[transition-state theory on optB88-vdW//r²SCAN+rVV10] TiN(100) (clean surface), reaction ethanedithiol → C2H5S2* + H* (by S-H scission, on the surface's metal atoms; ethanedithiol = 1,2-ethanedithiol), 1.16 nm² slab cell, gas phase at 10 Pa (remark: r2SCAN+rVV10 missed its lab check on sticking probabilities; a structure isn't fully relaxed; with estimated vibrations): log10 of the backward rate constant (s⁻¹) at 250 °C = 4.4, lg of the reactive collision probability at the surface at 250 °C = -0.1